Calculations on a single N atom inserted into amorphous Ta₅₀N₃₂O₁₈ (single-cell value without ZPE, topmost saddle of the optimal percolation path, neighbors Ta (2.01 Å), Ta (2.02 Å), Ta (2.10 Å)) with DFT (r2SCAN) (remark: not checked against measurements; a cell of the glass isn't fully settled; the settled glass's own saddles weren't calculated, which makes the barrier unsure; exchange with the host's own atoms wasn't searched, and may be easier; for H in metallic glasses such barriers are mostly above the measured ones; a learned potential made the glass) yield an activation energy Q_p for permeation from gaseous N₂ on a per-atom basis of 0.13 eV.

Calculations on an extra F atom in amorphous W4N (mean over cells, without zero-point energy) with RPBE on rescaled r²SCAN geometries (remark: not checked against measurements; an unconverged hop may be higher; a cell of the glass isn't fully settled; the settled glass's own saddles weren't calculated, which makes the barrier unsure; for H in metallic glasses such barriers are mostly above the measured ones; a learned potential made the glass) yield an activation energy Q_p for permeation from gaseous F₂ on a per-atom basis of 0.61 eV.

With PBEsol on rescaled r²SCAN geometries, we obtain for a single He atom inserted into amorphous Ta₄N₅ (in one cell, at the highest saddle of the easiest endless path, with nearby atoms Ta 1.88, N 2.10, Ta 2.11, Ta 2.28 Å away, without zero-point energy) (remark: not checked against measurements; for H in metallic glasses such barriers are mostly above the measured ones; a learned potential made the glass) an activation energy of permeation per atom, from He gas of 3.85 eV and a diffusion barrier of 3.21 eV.

With DFT (r2SCAN), we obtain for a single Br atom inserted into amorphous Ti₃₇Al₂₇C₃₆ (averaged over supercells, no ZPE correction) (remark: not checked against measurements; the chain of hops may not join up in DFT; for H in metallic glasses such barriers are mostly above the measured ones; a learned potential made the glass) an activation energy Q_p for permeation from gaseous Br₂ on a per-atom basis of 3.30 eV.

With PBEsol on rescaled r²SCAN geometries, we obtain for a single He atom inserted into amorphous MoN (averaged over supercells, no ZPE correction) (remark: not checked against measurements; an unconverged hop may be higher; the chain of hops may not join up in DFT; a lower path may have been missed; for H in metallic glasses such barriers are mostly above the measured ones; a learned potential made the glass) an activation energy of permeation per atom, from He gas of 3.73 eV and a diffusion barrier of 2.82 eV.

With RPBE on rescaled r²SCAN geometries, we obtain for a single Ar atom inserted into amorphous TiSi (single-cell value without ZPE, topmost saddle of the optimal percolation path, neighbors Ti (2.28 Å), Ti (2.30 Å), Ti (2.79 Å)) (remark: not checked against measurements; for H in metallic glasses such barriers are mostly above the measured ones; a learned potential made the glass) an activation energy of permeation per atom, from Ar gas of 7.35 eV.

With RPBE on rescaled r²SCAN geometries, we obtain for a single C atom inserted into amorphous Ta₅₀Si₂₀N₃₀ (in one cell, at the highest saddle of the easiest endless path, with nearby atoms Ta 1.98, Si 1.99, Ta 2.05, Ta 2.23 Å away, without zero-point energy) (remark: not checked against measurements; for H in metallic glasses such barriers are mostly above the measured ones; a learned potential made the glass) an activation energy of permeation per atom, from diamond of 1.87 eV and a diffusion barrier of 2.46 eV.

With PBEsol on rescaled r²SCAN geometries, we obtain for a single F atom inserted into amorphous W₃₆Si₁₄N₅₀ (in one cell, at the highest saddle of the easiest endless path, with nearby atoms Si 1.76, W 2.05, N 2.25 Å away, without zero-point energy) (remark: not checked against measurements; for H in metallic glasses such barriers are mostly above the measured ones; a learned potential made the glass) an activation energy Q_p for permeation from gaseous F₂ on a per-atom basis of -0.25 eV.